Crystal; Space group; System; measured; Functional; Formation energy calculated with the BEEF-vdW functional [eV per atom]; BEEF-vdW ensemble spread in E_form [eV per atom]; BEEF-vdW error estimate for the energy above the trial's reported lower-lying structure [meV/atom]; Percentage of ensemble members favoring it over the trial's reported lower-energy structure [%]
OsSi; Pm-3m; compare: structure; OsSi (P213): formation enthalpy -65.2 kJ/mol (298 K); BEEF-vdW; -0.328; 0.225; 82; 45